DFT results

r2SCAN+rVV10 with HSE06 band edges run on 3R-MoS2 [R3m], interstitial B atom (remark: a lower state may be missing) finished: lowest stable defect charge state = -1 e
DD-RSH-CAM run on 4H-SiC, Sr-on-C substitution, on the 2a site with 4 Si neighbours at a mean 1.89 Å finished: lowest stable defect charge state = -1 e